With transition-state theory with Eckart tunneling on ωB97M-V//ωB97X-D3(BJ), we obtain for the gas-phase reaction Ta((CH₃)₃CN)(N(CH₃)₂)3 + NH₃ → Ta((CH₃)₃CNH)(N(CH₃)₂)3(NH₂) (remark: not checked against measurements; may be far slower at low pressure) a decadic logarithm of the fraction of reactive collisions in the infinite-pressure limit at 100 °C of -11.7, a decadic logarithm of the fraction of reactive collisions in the infinite-pressure limit at 200 °C of -10.3, a decadic logarithm of the fraction of reactive collisions in the infinite-pressure limit at 300 °C of -9.3 and a decadic logarithm of the fraction of reactive collisions in the infinite-pressure limit at 400 °C of -8.5.
With ωB97M-V//ωB97X-D3(BJ), we obtain for dissociative ionization of gas-phase BOF by electron impact to give BO⁺ + F + 2e⁻ (remark: not checked against measurements) a thermodynamic threshold (T = 0 K) of 19.95 eV.
Calculations on CH₃CHC* → CH₂CHC* + H* on the (210) surface of TiSi with non-spin-polarized r²SCAN+rVV10//rev-vdW-DF2 (remark: the same calculation in rev-vdW-DF2 missed its lab check; these minima needn't be the lowest) yield an Ea (forward, from the last local minimum before the TS) of 0.426 eV and an Ea,rev from the local minimum directly following the TS of 0.020 eV.
With DD-RSH-CAM, we obtain for Cl on Si's site in diamond cubic Si in Fd-3m a (+1/0) CTL above the VBM of 0.81 eV and a (+1/0) CTL below the CBM of 0.28 eV.
Calculations on the reaction Rh(acac)(CO)2* → Rh(acac)(CO)* + CO* on Rh(111) precovered with 10.2 Si per nm² (1.57 nm² cell, acac: acetylacetonate) with rev-vdW-DF2 yield a dTS(Rh-C), breaking bond of 3.89 Å, a transition-state imaginary-mode wavenumber with immobile slab atoms, sign dropped of 135 cm-1, a q_ads(TS), net Bader charge of -1.82 e and a ZPE correction to Ea,fwd of -0.05 eV.
With ωB97M-V//ωB97X-D3(BJ), we obtain for the gas-phase dissociation W(NtBu)2(NMe2)⁻ → W(NtBu)(NMe2) + NtBu⁻ (remark: not checked against measurements; a ground state's spin is unsure) an E_diss at 0 K of 6.77 eV.
With ωB97X-D3(BJ), we obtain for the gas-phase reaction MoO2Br2 + Si(OCH3)(OSiH3)3 → MoO2(CH3O)Br + SiBr(OSiH3)3 (second reactant: a molecular model of a methoxy group; surface modeled: silica) a newly formed Mo–O bond distance in product 1 of 1.84 Å, a Mo–O Mayer bond order in the first product (new bond) of 0.95, a Hirshfeld charge of Mo in the first product of 0.91 e, a length of the newly formed Si–Br bond in the second product of 2.22 Å, a MBO of the newly formed Si–Br bond in product 2 of 1.08 and a partial atomic charge (Hirshfeld) of the reaction-center Si in product 2 of 0.55 e.
With LAK on r²SCAN geometries, we obtain for an In atom (neighbours O at 2.13, 2.14, 2.14, 2.15, 2.39 and 2.57 Å; nearest metal Ga at 3.00 Å; 4.71 Å from the defect) at an O vacancy (charge +1; the missing O was bonded to 1 Ga and 2 Zn; nearest metals Ga at 1.6 Å, Zn at 2.0 Å, Zn at 2.4 Å, Ga at 2.7 Å and Ga at 2.7 Å) in InGaZnO₄ (amorphous, quench rate = 270 K/ps) (remark: not checked against measurements; a learned potential made the glass; the isotropic part lacks core polarization; this form is never the stable one in HSE06) an A_iso(¹¹⁵In) of 44.5 MHz, a ¹¹⁵In hyperfine coupling tensor principal component (smallest in magnitude) of 43.4 MHz, a principal hyperfine parameter Aii of ¹¹⁵In (second largest in magnitude) of 43.5 MHz and a ¹¹⁵In hyperfine interaction along the principal axis of strongest coupling of 46.8 MHz.
Calculations on interstitial C at the coincidence interface of tetragonal MoSi2(110) with bcc Ta(110) (one solute atom per 1.06 nm², matched at 3:7 surface cells, rotated by 24.7°, Ta strained by 1.4% and -3.1%) with r2SCAN (remark: this method missed its lab check; an idealized interface, with no sites tried inside the Ta; the conductor would break within itself first) yield a solute-induced change in the work of separation per solute atom in the Rice-Wang model, solute on the Ta side after fracture (negative = embrittling) of -0.90 eV and a change in work of separation per unit area (solute on the Ta fracture surface) of -0.14 J/m^2.
Calculations on N-for-O substitution with extra F near the interface of a-SiO₂ capping a-InGaZnO₄ (model 2) (3.5 Å into the amorphous InGaZnO4 from interface 1) with r2SCAN (remark: one site in one model; includes a wider rearrangement of the stack; not checked against measurements) yield a F binding energy at fixed charge state q = +1 (free-atom reference, positive = bound) of 5.05 eV, a F binding energy at fixed charge state q = 0 (free-atom reference, positive = bound) of 3.75 eV, a F binding energy at fixed charge state q = -1 (free-atom reference, positive = bound) of 2.40 eV and an Eb(F) at EF = EC of a-InGaZnO₄ (vs. free F atom, Eb > 0 means bound) of 3.29 eV.
Calculations on CNC(ads) on Co(0001) with RPBE//rev-vdW-DF2 (remark: the same calculation in rev-vdW-DF2 missed its lab check) yield a reaction energy to form it from the gases CH₄, NH₃ and H₂ of 5.52 eV.
With HSEsol, we obtain for a Mg_Al center in theta-alumina in C2/m, #12 (in its lowest form at each charge) (remark: not checked against measurements) a relaxation volume ΔV_rel of the 0 charge state of 5.7 Å³.
Calculations on subsurface F_i in CuAl₂(001) (θ phase, Al termination) (the most weakly bound atom of an adsorbed layer of 9.6 F atoms/nm² (7 per cell), with the others left on the surface, most stable site 2.15 to 5 Å deep) with rev-vdW-DF2 (remark: this method missed its lab check on pure metals; the layer reconstructs the surface, and other reconstructions may be lower) yield a ΔE relative to on-surface F of 1.18 eV.
Calculations on InH(OH₂)⁻(g, loosely bound complex) → InH⁻(g) + H₂O(g) with ωB97M-V//ωB97X-D3(BJ) (remark: not checked against measurements) yield an E_diss at 0 K of 0.41 eV.
With RPBE//rev-vdW-DF2, we obtain for the surface step CH₃C(CH)C(CH₂)CH₂* + O* → CH₃C(C)C(CH₂)CH₂* + OH* on the (10-15) face of ruthenium an activation energy relative to the separately adsorbed reactants of 1.21 eV.
With ωB97X-D3(BJ), we obtain for gaseous InH(OMe) (name: hydrido(methoxo)indium) an E_ZPE of 1.248 eV, a lowest normal-mode frequency (harmonic) of 38 cm-1 and a harmonic wavenumber of the highest-frequency mode of 3076 cm-1.
Calculations on an F atom (bonded to Si; one of 2 alike) of intact adsorbed SiF4 on hydroxylated (-111) surface of monoclinic HfO₂ with 2.3 terminal and 2.3 bridging OH groups per nm² (coverage 0.76 per nm²) with HSE06 ΔSCF on r²SCAN+rVV10 geometries (remark: not checked against measurements) yield a chemical shift ΔEb of the fluorine 1s binding energy relative to fluorine bonded to silicon in SiF₄ vapour of -4.08 eV.
Calculations on the reaction N-H* + Hf(OiPr)4 → N-Hf(OiPr)3* + iPrOH (Hf(OiPr)4 = tetraisopropoxohafnium) on amorphous Si3N4 with 4.3 NH2 and 4.3 NH per nm² (2.33 nm² cell, gas at 10 Pa) with transition-state theory on rev-vdW-DF2//r²SCAN+rVV10 (remark: this method missed its lab check on sticking probabilities; its edge-sharing tetrahedra may be unusually reactive; one patch of a glass that a learned potential made; the slab has a lower form) yield an Arrhenius Ea of the reaction from the adsorbed state at 250 °C of 0.73 eV, a lg(k/s⁻¹) for the reaction starting from the adsorbed state, 250 °C of 6.3, a log10(k_−1/s⁻¹) for the reverse step at 250 °C of 12.7 and a log10 of the reactive sticking coefficient at 250 °C of -1.6.
Calculations on interstitial O in amorphous In-Ga oxide (In:Ga = 3:1) (at a site where it rests at charge 0 as a peroxide ion, with O bonded to Ga at 1.95 Å, In at 2.22 Å, and O bonded to Ga at 1.93 Å, In at 2.33 Å) with HSE06 (relaxed in HSE06) (remark: a learned potential made the glass; not checked against measurements, and a related check on crystals missed; one site in one model) yield a defect correlation energy U_eff of -0.83 eV.
Calculations on Ta on Ga's site in beta-Ga2O3 in C2/m (octahedral Ga site, charge +2, no free-carrier scattering, 1e20 defects/cm³, averaged over directions) with HSE06 (partly with r²SCAN force constants) + T-matrix and Boltzmann transport (remark: the same calculation in r2SCAN missed its lab check on dopants that give free carriers; the defect's scattering is probably a little low; probably a little high, from the phonon mesh) yield a loss of lattice thermal conductivity (LTC) at 300 K of 24 % and an increase in inverse thermal conductivity at 300 K of 20 m K/kW.
With r2SCAN, we obtain for sigma-5 (310)[001] symmetric tilt grain boundary in fcc Cu with Co impurity (one solute atom per 0.81 nm²) (remark: not checked against measurements) a solute segregation energy at the as-cleaved fracture surface, no redistribution to more stable sites, relative to a substitutional site in bulk Cu (negative means attraction to the surface) of 0.14 eV.
With LDA, we obtain for rutile TiO₂ with 2 Ti replaced by Sc and 1 oxygen vacancy in a supercell of 8 formula units (lowest arrangement found, (110) film at 0% biaxial strain, space group Imm2, the ideal rutile cell's axes a ≤ b) (remark: not checked against measurements; for one orientation of the dopants; undoped rutile TiO2 comes out much too soft; includes local shifts around the defects) an avg. Ti polar shift ∥ a of 0.048 Å, a site-averaged Ti polar displacement δb of 0.048 Å, a mean polar off-centring of titanium along the c axis of 0.000 Å and a P_ion (formal charges) of 6.5 μC/cm².
With transition-state theory on r²SCAN-D4//PBE0-D3(BJ), we obtain for the gas-phase reaction BCl3 + H2O → BCl2(OH) + HCl (remark: not checked against measurements; the barrier from the reactants' complex may be much higher) a log10 of the pseudo-first-order rate constant in s⁻¹ at 100 Pa of co-reactant and 200 °C of 0.0, a log10 of the pseudo-first-order rate constant in s⁻¹ at 100 Pa of co-reactant and 300 °C of 0.6 and a log10 of the pseudo-first-order rate constant in s⁻¹ at 100 Pa of co-reactant and 400 °C of 1.0.
Calculations on a (001) superlattice of anatase TiO2 and ZrO2 (1 and 1 cation planes in turn, stress-free, space group C2) with LDA (remark: not checked against measurements) yield a theoretical band-gap energy of 2.48 eV.
Calculations on an O atom (bonded to 4 Zn; 3.29 Å from the defect) at an O vacancy (charge 0; the missing O was bonded to 2 In and 2 Zn; nearest metals In at 1.4 Å, Zn at 2.2 Å, Zn at 2.6 Å, Zn at 2.6 Å and In at 2.7 Å) in amorphous phase of In-Ga-Zn-O with 5:1:6 cation stoichiometry with r2SCAN (remark: not checked against measurements; a learned potential made the glass; with the core hole its sign may differ) yield an O 1s BE shift (initial state only) vs. mean O BE of the defect-free film of 0.33 eV and an initial-state ΔBE(O 1s) vs. the same atom without the defect of 0.24 eV.
Calculations on ligand substitution in water (C₆H₄O₂²⁻ + [Ga(H₂O)₆]³⁺ ⇌ [Ga(C₆H₄O₂)(H₂O)₄]⁺ + 2 H₂O) (ligand, in any protonation state: catecholate) with LC-ωPBE-D3(BJ)/SMD//B3LYP-D4 with no outer waters (remark: the same calculation in ωB97M-V/SMD missed its lab check; the method's mean absolute error on like measurements is 8.8 log units) yield a lg K for complex formation at 25 °C of 44.4.
Calculations on C adatom on a freestanding 2H-WSe₂ monolayer with rev-vdW-DF2 yield a charge state with the lowest formation energy at midgap EF of 0.00 e.
With r2SCAN, we obtain for an O atom (bonded to 1 In and 2 Ga; 2.77 Å from the defect) at interstitial H (charge +1; as a hydroxyl; nearest metals Ga at 2.3 Å, In at 2.4 Å, Ga at 2.5 Å, Ga at 2.8 Å and In at 3.0 Å) in amorphous phase of In-Ga-Zn-O with 2:1:1 cation stoichiometry (remark: not checked against measurements; a learned potential made the glass; without the cell's charged background, about 0.2 eV higher per unit of positive charge; with the core hole its sign may differ) an O 1s BE shift (initial state only) vs. mean O BE of the defect-free film of 0.25 eV and an initial-state ΔBE(O 1s) vs. the same atom without the defect of 0.15 eV.
Calculations on P_Ge–Oᵢ in zinc-blende Si₀.₅Ge₀.₅ (an ordered alloy, charge +1, atom: O with 1 Si at 1.60 Å and 1 Ge at 1.81 Å, part of the defect) with PBEsol ΔSCF on r²SCAN geometries (remark: such values missed their lab check; one k-point can split like atoms by about 0.3 eV) yield an O 1s core-level binding energy shift relative to interstitial O in charge state 0 of 0.43 eV.
With r²SCAN+rVV10, we obtain for the reaction Ge-O + H2O → Ge-OH + H-O of one molecule with one Ge-O bond in non-crystalline GeO₂ (at one 1.76 Å bond picked as typical, with the attacked Ge bonded to 4 O, and the leaving O to 2 Ge at an angle of 126° to the bond) (remark: barely checked against measurements; a learned potential made the glass; probably about 0.2 eV too low, to judge by coupled cluster on molecules; the highest of 2 saddles) an ETS (vs. free gas + empty glass) of 0.70 eV.
With detailed balance with unit sticking on optB88-vdW//rev-vdW-DF2, we obtain for CH₃CH₂CH₃ on CsCl-type RuSi(110) terminated by both Ru and Si (remark: the same calculation in rev-vdW-DF2 missed its lab check on binding energies) a common logarithm of the desorption rate coefficient k_des in s⁻¹ at 200 °C of 11.0, a common logarithm of the desorption rate coefficient k_des in s⁻¹ at 300 °C of 11.7 and a common logarithm of the desorption rate coefficient k_des in s⁻¹ at 400 °C of 12.1.
Calculations on an isolated pair of neutral Al and Ni atoms (lowest electronic state found, head-on collision, by centre-of-mass energy) with scalar-relativistic MP2 (remark: not checked against measurements; far from CCSD(T), as second order isn't enough) yield a classical turning point at 1 eV of 1.495 Å, a classical turning point at 3 eV of 1.440 Å and a classical turning point at 10 eV of 1.290 Å.